At the DFT (PBEsol) level, Cu substituting for Ni in TiRuNiAl [F-43m] (1 in 8) shows a near-Fermi-level density of states (DOS, window half-width ≈ 0.4 eV) of 0.670 states/eV per atom.
At the HSE12s level, a substitutional Pb impurity at the Sn site (PbSn) in palladium gold tin antimonide (Pd2AuSnSb) [P3m1, #156] (1 in every 6 substituted) shows a near-Fermi-level density of states (DOS, window half-width ≈ 0.4 eV) of 0.296 states/eV per atom.
At the DFT-LDA level, a substitutional B impurity at the C site (BC) (site 1 of 2) in Ti4C3As [P6_3/mmc, #194] (doped with 16.7% boron) shows a near-Fermi-level density of states (DOS, window half-width ≈ 0.4 eV) of 0.372 states/eV per atom.
According to r²SCAN+D3(BJ)-ATM+SOC, N substituting for S (site 1 of 2) in 4Hb-TaS2 [P63/mmc] (1 in 24) has a near-Fermi-level density of states (DOS, window half-width ≈ 0.4 eV) of 0.508 states/eV per atom.
At the HSE06 hybrid DFT level, a neutral Cr-on-Ir antisite defect (CrIr) (site 1 of 5) in Cr-Ir compound CrIr5 [Amm2, #38] (36-atom simulation cell) shows a near-Fermi-level density of states (DOS, window half-width ≈ 0.4 eV) of 0.655 states/eV per atom.
At the r²SCAN+SOC level, a neutral Rh-on-Pt antisite defect (RhPt) (4-fold site) in Ca-Rh-Pt-Sn compound Ca2RhPt3Sn4 [P-4m2, #115] (30-atom simulation cell) shows a near-Fermi-level density of states (DOS, window half-width ≈ 0.4 eV) of 0.411 states/eV per atom.
At the r2SCAN meta-GGA level, a neutral vacant Sc site (VSc) in Sr-Sc-Pt-In compound SrScPt2In [I-4m2, #119] (25-atom simulation cell) shows a near-Fermi-level density of states (DOS, window half-width ≈ 0.4 eV) of 0.574 states/eV per atom.
At the r2SCAN meta-GGA level, neutral interstitial H (H_i) in Hf8Ga2C3N3 [P-3m1, #164] (48-atom simulation cell) shows a near-Fermi-level density of states (DOS, window half-width ≈ 0.4 eV) of 0.222 states/eV per atom.